Simulation summary

With r2SCAN, we obtain for Ba3Ga2Ge2 (Immm) a V/N of 31 Å3/atom.

Calculations on Li3Ni7TiO11 (P1, triclinic) with r2SCAN yield a D_calc of 5.62 g cm⁻³ and an energy relative to competing phases of 24 meV per atom.

Calculations on Heusler Fe2MnSi with r2SCAN+DMFT at 600 K with a fixed double counting yield a relative change in resistivity for a tenfold reduction in the assumed scattering rate of 10 %, a paramagnetic-state power factor at 600 K from dynamical mean-field theory of 4.5 μW/(cm K²) and a κ_el (DMFT, PM phase, T = 600 K) of 5.1 W/m-K.

With the Bethe-Salpeter equation (on r2SCAN's bands), we obtain for BeB2CN4 (P1, triclinic) a S_1 exciton binding energy (BSE) of 0.743 eV, a first bright exciton energy above S_1 of 0.000 meV, a splitting between the lowest singlet and the first non-dark singlet of 0.000 meV, a total oscillator strength of the lowest bright exciton of 4.54 per nm³, an oscillator strength of the first bright exciton along its strongest polarization direction of 13.6 per nm³ and a singlet–triplet exchange splitting of the lowest exciton of 319.6 meV.

With r2SCAN+rVV10, we obtain for Ca3SnTe4 (P4/mmm, tetragonal) a D_calc of 4.85 g cm⁻³, an energy relative to competing phases of 12 meV per atom and an atomisation energy per atom of 4.02 eV per atom.

Calculations on the Cu2SiO3 (100) surface (Cmc21, orthorhombic) with r2SCAN yield a specific surface energy of 0.6 J/m^2.

Calculations on Pt2GaSn (P63/mmc, hexagonal) with r2SCAN yield a G-modulus of 28 GPa and a Young's modulus of elasticity of 79 GPa.

Calculations on ZrMo2O8 (C2/m, monoclinic) with an optimally tuned hybrid (PBE-based) yield a tuned fraction of short-range exact exchange of 21.8 % and a WF spread Ω for the orbital used to tune the hybrid of 1.10 Å².

With optB86b-vdW, we obtain for Ba15O14 (Fmmm) a V/N of 22 Å3/atom.

With LDA, we obtain for NbMo4N3 (C2/m, monoclinic) a V/N of 11 Å3/atom.

Calculations on the (111) surface of CsCuO(O2) (P21/c, monoclinic) with r2SCAN+U yield an ionization potential of 4.3 eV.

Calculations on RbTaO3 (R3m, rhombohedral) with HSE06 yield a calculated energy band gap of 3.9 eV.